DFT-r2SCAN predicts that boron trapped by the zirconium vacancy in ZrN (space group Fm3̄m, cubic) (B in 3-fold N coordination) has a shortest boron-nitrogen distance of 1.52 Å and a B offset from the closest perfect-lattice Zr position (a vacancy) of 1.00 Å.